Calculations on L10 CrPt with r2SCAN yield a bulk modulus of 197 GPa. With r2SCAN, we obtain for marcasite-type osmium diphosphide a bulk modulus of 223 GPa. Calculations on PtCu3Au2 [Cmmm] with r2SCAN yield a bulk modulus of 175 GPa. Calculations on Ag3Al4 [C2/m] with r2SCAN yield a bulk modulus of 100 GPa.